Calculated properties

crystal  space group  functional  electric field gradient V_zz at Tl [×10²¹ V/m²]  EFG asymmetry parameter η at the Tl site  electric field gradient V_zz at Pb [×10²¹ V/m²]  EFG asymmetry parameter η at the Pb site
thallium lead vanadium fluoride (Tl2PbV3F12)  C2/m, #12  r2SCAN+U  -9.86  0.20  -15.2  0.97